DFT results

| Crystal | Case | Theory | Remark | Initial-state In 1s binding-energy shift (relative to its element's mean in the defect-free film) [eV] | Initial-state In 1s binding-energy shift (relative to the same atom without the defect) [eV] |
|---|---|---|---|---|---|
| amorphous indium gallium oxide with an atomic In:Ga ratio of 2:1 | In atom (neighbours O at 2.05, 2.11, 2.14, 2.22 and 2.23 Å; nearest metal In at 3.22 Å; 2.34 Å from the defect) at an O vacancy (charge +2; the missing O was bonded to 4 In; nearest metals In at 2.2 Å, In at 2.3 Å, In at 2.3 Å, In at 2.5 Å and In at 3.6 Å) | r2SCAN | not checked against measurements; a learned potential made the glass; without the cell's charged background, about 0.2 eV higher per unit of positive charge; with the core hole its sign may differ | 0.46 | 0.54 |
| amorphous multicomponent oxide with In, Ga and Zn cations in a mole ratio of 3:1:1 | In atom (neighbours O at 2.08, 2.15, 2.16, 2.23 and 2.30 Å; H at 1.97 Å; nearest metal Ga at 3.06 Å; 1.97 Å from the defect) at an O vacancy holding one H (charge +1; as H on metal; the missing O was bonded to 3 In; nearest metals In at 2.0 Å, In at 2.1 Å, In at 2.3 Å, Zn at 2.8 Å and Ga at 3.3 Å) | r2SCAN | not checked against measurements; a learned potential made the glass; includes a lasting rearrangement of the glass; without the cell's charged background, about 0.2 eV higher per unit of positive charge; with the core hole its sign may differ | 0.09 | 0.19 |
| amorphous multicomponent oxide with In, Ga and Zn cations in a mole ratio of 3:2:1 | In atom (bonded to 6 O; 2.64 Å from the defect) at interstitial H (charge +1; as a hydroxyl; nearest metals Ga at 2.5 Å, In at 2.6 Å, In at 2.7 Å, In at 2.8 Å and In at 2.8 Å) | r2SCAN | not checked against measurements; a learned potential made the glass; without the cell's charged background, about 0.2 eV higher per unit of positive charge; with the core hole its sign may differ | -0.13 | 0.25 |
| amorphous indium gallium oxide with an atomic In:Ga ratio of 1:1 | In atom (bonded to 5 O; 2.87 Å from the defect) at an O vacancy (charge 0; the missing O was bonded to 2 In and 2 Ga; nearest metals In at 2.0 Å, Ga at 2.0 Å, Ga at 2.4 Å, In at 2.9 Å and In at 3.4 Å) | r2SCAN | not checked against measurements; a learned potential made the glass; with the core hole its sign may differ | -0.12 | -0.02 |
| amorphous In2O3 | In atom (bonded to 5 O; to 6 O without the defect; 3.42 Å from the defect) at interstitial H (charge -1; as a hydroxyl; nearest metals In at 2.5 Å, In at 2.7 Å, In at 2.8 Å, In at 2.9 Å and In at 2.9 Å) | r2SCAN | not checked against measurements; a learned potential made the glass; it may ionize in a larger cell; metals trap two of the electrons, and in HSE06 such forms are almost never as stable as charge +1; includes a lasting rearrangement of the glass; without the cell's charged background, about 0.2 eV higher per unit of positive charge; with the core hole its sign may differ | 0.00 | -0.07 |
| amorphous indium zinc oxide with an atomic In:Zn ratio of 2:1 | In atom (bonded to 5 O; 3.02 Å from the defect) at interstitial H (charge -1; as H on metal; nearest metals Zn at 1.7 Å, In at 2.1 Å, In at 3.0 Å, Zn at 3.3 Å and In at 3.9 Å) | r2SCAN | not checked against measurements; a learned potential made the glass; usually not the lowest form at this charge; without the cell's charged background, about 0.2 eV higher per unit of positive charge; with the core hole its sign may differ | 0.03 | 0.07 |
| amorphous indium zinc oxide with an atomic In:Zn ratio of 5:1 | In atom (bonded to 6 O; 3.35 Å from the defect) at an O vacancy holding two H (charge 0; as two H on metals; the missing O was bonded to 3 In; nearest metals In at 2.0 Å, In at 2.3 Å, In at 2.5 Å, Zn at 2.9 Å and In at 3.4 Å) | r2SCAN | not checked against measurements; a learned potential made the glass; with the core hole its sign may differ | -0.50 | -0.17 |